BaMnGe (P4/nmm), at 1 GPa
functional: SevenNet-l3i5 (machine-learned potential)
remark: doubtful: it relaxed to a cell whose proportions differ from the given one's by over 8%; without LO-TO splitting
highest optical phonon frequency at Γ: 241 1/cm

CdHg3ZnTe5 (R3m, rhombohedral)
functional: PET-OMAD-S (machine-learned potential)
enthalpy of formation: -0.22 eV atom⁻¹

In2Ga2PSb3 (Cm), at 3 GPa
functional: DFT (r2SCAN)
largest Ga–ligand distance in the first coordination shell: 2.640 Å
volumetric strain: -4.865 %

Ag5BrI4 (I4/mmm)
functional: mBEEF
remark: doubtful: it includes the strain energy of another functional's geometry
enthalpy of formation: -0.33 eV atom⁻¹

Sc2AgAl (Cmcm, orthorhombic)
functional: DFT-PBEsol
theoretical electronic band gap: 0.00 eV

CaNiCN (P4/nmm, tetragonal)
functional: DFT (r2SCAN)
density of states within about 0.2 eV of the Fermi energy: 0.307 states/eV per atom

ScPt2Zn3 (P6/mmm, hexagonal)
functional: DFT (r2SCAN)
a-axis lattice constant: 5.103 Å
c lattice constant: 4.287 Å
D_calc: 10.84 g/cc
⟨d_NN⟩: 2.634 Å
shortest center-to-vertex distance in the Sc coordination polyhedron: 2.946 Å
largest Sc–ligand distance in the first coordination shell: 2.946 Å

Sr3CaS2O2 (P4/mmm, tetragonal)
functional: DFT-PBEsol
hole conductivity effective mass (directional harmonic mean): 0.751 m_e
G_Hill: 43.95 GPa
E_VRH: 107.8 GPa
highest zone-center phonon frequency of the computed cell: 326.3 1/cm
Poisson's ratio (Voigt–Reuss–Hill average): 0.227
isotropic aggregate V_P: 5.688 km s⁻¹